Computed values

## Ga2Se3S2 (Cm)
hybrid DFT (HSE06) results
computed bandgap: 2.8 eV

## Nb4Mo8IrRh3 (Cm, #8)
DFT (r2SCAN) results
computed bandgap: 0.0 eV

## Hf3ZrS5Te3 (P3m1, #156)
sX-LDA results
computed bandgap: 0.0 eV

## Pb4SnSTe4 (I4/mmm, #139), -1.6% uniaxial strain along [001]
EV93 results
computed bandgap: 0.6 eV

## COS (R3m, #160), +2% biaxial strain in the (10-10) plane, other dimensions held
r²SCAN+D3(BJ) results
computed bandgap: 5.2 eV

## UIr2Ge2 (I4/mmm, #139), +1% biaxial strain in the (001) plane
hybrid DFT (HSE06) results
remark: not the ground state
computed bandgap: 0.0 eV

## YGe2 (I41/amd), +2% biaxial strain in the (001) plane, other dimensions held
hybrid DFT (HSE06) results
computed bandgap: 0.0 eV
experiment: unstrained YGe2 (Cc (tetragonal), I41/amd): band gap = 0 eV (a metal, no gap)

## Ba2Mg2AsSbF2 (P4mm, #99)
hybrid DFT (HSE06) results
computed bandgap: 1.7 eV